Computed values

r²SCAN+D4 gives SbAsO4 (P21/m) a Sb-s weight at the VB edge of 25 %.